Calculated properties

Calculations on Be4CdTe5 [I-4] with HSE06+D3 yield a calculated VBM–CBM gap of 2.74 eV.
With r2SCAN, we obtain for Sn12HfSr3O16 [P1] a calculated VBM–CBM gap of 0.26 eV.
With HSE06, we obtain for uranyl molybdate [P21/c] a calculated VBM–CBM gap of 4.15 eV.
Calculations on tetragonal spinel lithium zinc niobate with HSE06 yield a calculated VBM–CBM gap of 4.59 eV.